First-principles data

| compound | space group | theory | lattice parameter a [Å] | unit cell dimension b [Å] | lattice parameter c [Å] |
|---|---|---|---|---|---|
| Pb6Se5Te | Pmmm | r2SCAN meta-GGA | 4.404 | 6.265 | 13.22 |